Computed values

According to HSE06@PBE, a (101̄0) slab of trigonal GaAl₅N₆ in P31m, No. 157 (d_slab = 9.4 Å) has a calculated smallest direct gap of 4.032 eV.